Simulation summary

| Crystal | Symmetry | System | observed | Method | Result |
|---|---|---|---|---|---|
| Ba2Mg4SbAs3 | Cm | - | - | PBEsol | density 4.306 g/cm³; mean distance to the nearest neighbour 2.834 Å; lattice constant a 17.40 Å; lattice constant b 4.538 Å; lattice constant c 7.863 Å; β of the conventional cell 116.8 ° |
| zinc-blende GaSb | F-43m | +1% biaxial strain in the (110) plane | unstrained GaSb (F-43m): density = 5.6137 g/cm³ (single crystal, 298 K) | PBEsol | density 5.495 g/cm³; mean distance to the nearest neighbour 2.653 Å; shortest distance from Ga to its first shell of neighbours 2.653 Å; longest distance from Ga to its first shell of neighbours 2.664 Å; strain normal to the (110) plane -0.575 % |
| Mg3CdO4 | Pm-3m | - | - | PBEsol | density 4.875 g/cm³; mean distance to the nearest neighbour 2.198 Å; lattice constant a 4.396 Å; mean distance from Cd to its 6 nearest neighbours 2.198 Å; mean distance from Mg to its 6 nearest neighbours 2.198 Å |
| cubic scandium nitride | - | -2.4% biaxial strain in the (001) plane | unstrained ScN (cubic, Fm-3m): density = 4.21 g/cm³ (theoretical (fully dense) density) | r2SCAN | density 4.457 g/cm³; mean distance to the nearest neighbour 2.195 Å; shortest distance from N to its first shell of neighbours 2.195 Å; longest distance from N to its first shell of neighbours 2.279 Å; strain normal to the (001) plane 1.348 % |